First-principles data

| Crystal | Space group | System | Theory | Computed band gap E_g [eV] |
|---|---|---|---|---|
| tetragonal Ir3ZnGa2 intermetallic | P4/mmm | - | HSE12s | 0.00 |
| tetragonal scandium titanium vanadium phosphide ScTiV2P2 | I4mm | lattice parameters set to ScZrV2P2 values | r2SCAN | 0.00 |